DFT results

Formula  Symmetry  Functional  Result
AcBr2F  P63/mmc  DFT (r2SCAN)  electronic permittivity by r2SCAN 3.21
orthorhombic Ho<sub>2</sub>TaNbC<sub>4</sub>  Imma, no. 74  DFT (r2SCAN)  energy of formation -0.64 eV per atom